Mg₂Cl₃Br (112̄0) surface (P6̄m2, no. 187), 4.3 Å film by PBE+D3(BJ) → IP 7.03 eV
BiInI₂Br₄ (P1, no. 1), 2D form, 1 layer by LDA → IP 6.59 eV
LiAuI4 (P21/c), sheet, 2 layers by r2SCAN+D3(BJ) → IP 6.29 eV
Mg₂SnO₄ (magnesium orthostannate) (Pbam, no. 55), (100) surface, 5.2 Å film by r2SCAN → IP 6.88 eV
WMoSe₂Te₂ (Pm, no. 6), 2D form, 1 layer by optB88-vdW → IP 5.13 eV
chalcopyrite CdGeAs2 (I-42d), (110) surface, 8.4 Å film by PW91 → IP 4.93 eV
ScCu₃In₂O₆ (010) surface (C2/m, no. 12), 14.8 Å film by HSE06 → IP 4.79 eV
CaF2 (Fm-3m), (111) surface, 18.8 Å film by HSE06@PBE → IP 9.86 eV; vs experimental value: CaF2 (Fm-3m): ionisation energy = 11.96 eV (printed as work function, counted from valence band top)
CdPO₃, 2D form by PBE+SOC → IP 7.72 eV
WMoO₆, 2D form by PBE (remark: doubtful) → IP 8.58 eV
Pt5S2Se8 (C2/m), sheet, 1 layer by PBE+D3(BJ) → IP 5.63 eV
BiSbSeTe₂ (Pm, no. 6), 2D form, 2 layers by PBE+D3(BJ) (remark: doubtful) → IP 4.80 eV
SrZnPF, slab cut parallel to the (100) plane, about 8 Å thick by PBE → IP 3.87 eV
Ta2O5 (Cmmm), (010) surface, 6.5 Å film by PBE → IP 5.54 eV
cadmium tin phosphide chalcopyrite (110) surface, 6.3 Å film by optB88-vdW → IP 5.34 eV
Bi₂Te₃ (bismuth telluride) (R3̄m, no. 166), 2D form, 3 layers by r2SCAN → IP 5.01 eV; vs experimental value: Bi2Te3 (R-3m): ionisation energy = 5.3 eV (photoemission threshold)